Calculated properties

At the rev-vdW-DF2 level, solid Rh(C12H15Si)(cod) (C12H15Si has SMILES C[Si](C)(C)[c-]1ccc2ccccc21) (molecular crystal, space group Pbca, 8 formula units per primitive cell, hypothetical packing copied from the Co analogue) shows an average Rh-C bond distance of 2.218 angstrom, a shortest H···H contact between neighboring molecules of 2.16 angstrom, a shortest intermolecular C···H distance of 2.75 angstrom and a shortest C···C contact between neighboring molecules of 3.38 angstrom.